DFT results

- intermetallic MoAg (Cmmm), -2.4% biaxial strain in the (010) plane: DFT-PBE mean density of states in a window of roughly ±0.2 eV centred on EF 0.713 states/eV per atom, Fermi velocity averaged over the Fermi surface 5.710 10⁵ m/s
- intermetallic Au3Ag2Sn (C2/m), +1.2% biaxial strain in the (001) plane: DFT-PBEsol mean density of states in a window of roughly ±0.2 eV centred on EF 0.251 states/eV per atom, mean biaxial stress (tension positive) 2.427 GPa
- intermetallic ScTi6Mo (P-6m2): DFT-PBE mean density of states in a window of roughly ±0.2 eV centred on EF 1.368 states/eV per atom
- tin arsenide (Sn4As3) (R-3m): DFT-PBEsol (remark: doubtful) mean density of states in a window of roughly ±0.2 eV centred on EF 0.335 states/eV per atom